Calculated properties

Rb3Ce2NdS6 (space group #12) | r²SCAN+rVV10 | site moments without the 4f moments of Nd (Ce): 0.99 μB